Simulation summary

formula	space group	system	method	remark	workfunction [eV]	lab value
MnSb$_{4}$	-	(110) slab, thickness ≈ 8 Å, Bi substituted for the outermost Sb	PBE	-	4.27	-
FeB-type TiSi	Pnma	(100) surface, 12.9 Å film	PBE	-	2.94	-
CdO	Fm-3m	(001) surface, 9.6 Å film	PBE	doubtful	4.95	-
(010) WIrO$_{4}$ surface	Cmmm	13.3 Å thin film	PBE	-	4.48	-
TaN	P-62m	(10-10) surface, 7.4 Å film	r2SCAN+SOC	-	4.47	TaN (phase not stated): work function 4.3 eV (film, approximate, gate metal)
Au	Fm-3m	(001) surface, 12.4 Å film	revPBE+D3(BJ)	-	5.03	work function 5.47 eV (fcc, single crystal, (001) face)
(010) ordered In$_{0.5}$Al$_{0.5}$N surface	Pmn2$_{1}$	17.7 Å thin film	PBE	-	4.97	-
(001) Pt$_{2}$Ni$_{3}$ surface	C2/m	12.4 Å thin film	PBEsol	-	4.89	-